Calculated properties

Sc₂Hf₆Zr (C2/m) was studied in DFT-r2SCAN, where its ρλ along the worst axis equals 24.4 ×10⁻¹⁶ Ω m².
Within DFT-r2SCAN, Sr₂Ca₂Au₃ (R-3m) is found to have a ρλ along the worst axis of 21.0 ×10⁻¹⁶ Ω m².
Within DFT-r2SCAN, Ni₈Al₂Si (C2/m) is found to have a ρλ along the worst axis of 11.2 ×10⁻¹⁶ Ω m².
Within DFT-r2SCAN, CaCu₆Al₅ (Fddd) is found to have a ρλ along the worst axis of 29.1 ×10⁻¹⁶ Ω m².